According to r²SCAN, YTiGe in I4/mmm has an ε″ (interband, 3 eV) of 11 and an ε″ (interband, 5 eV) of 8.5.
At the r²SCAN level, In9Sn2Bi in P4/mmm shows a plasma energy ħω_p of 7.98 eV, an rms band velocity at the Fermi level of 11.7 ×10⁵ m/s, a ρλ of 9.69 ×10⁻¹⁶ Ω m², a lowest plasma frequency ω_p of 7.78 eV, a largest intraband plasma frequency of 8.35 eV and a ρ_0λ along the best axis of 9.23 ×10⁻¹⁶ Ω m².
At the r²SCAN level, RuMg5 in C2/m shows a ΔE_f of 0.0 eV/atom.
At the r²SCAN level, PdNiLa2As2 in P-6m2 shows a CIELAB lightness L* of 73, a CIELAB a* of -1, a b* coordinate in CIELAB colour space of 9 and a CIELAB chroma C* of 9.
According to r²SCAN, Ga4Mg in I4/mmm has a density of states at the Fermi energy of 0.31 per eV per atom.
According to r2SCAN+rVV10, Na2SmBiSe4 in P2/m has a hole effective mass at 11° from the a axis of 0.24 m_0, a m_h at 11° to the (001) plane normal of 1.0 m_0 and a hole effective mass along the b axis of 1.2 m_0.
According to r2SCAN+rVV10, GaScTe2 in R-3m has a Ga quadrupolar coupling magnitude of 1.57 MHz, a highest nuclear quadrupole resonance frequency of gallium of 0.785 MHz, a principal EFG component V_zz at the Te site of 4.65 ×10²¹ V/m² and a η_Q(Te) of 0.00.
At the r²SCAN level, Rh2Ni7Fe in P-1 shows a plasma energy ħω_p of 4.45 eV, an rms band velocity at the Fermi level of 3.10 ×10⁵ m/s, a ρλ of 10.3 ×10⁻¹⁶ Ω m², a lowest plasma frequency ω_p of 4.13 eV, a largest intraband plasma frequency of 4.93 eV and a ρ_0λ along the best axis of 9.46 ×10⁻¹⁶ Ω m².